Calculated properties

Q: What does DFT-r2SCAN give for Al<sub>4</sub>Cu<sub>3</sub>Ru in P4/mmm, #123?
A: The mass density is 6.363 g/cm3, the mean NN distance is 2.554 Å, the a-axis lattice constant is 3.043 Å, the c lattice constant is 11.26 Å and the ⟨d<sub>NN</sub>⟩ (Ru site, 8-fold coordination) is 2.549 Å.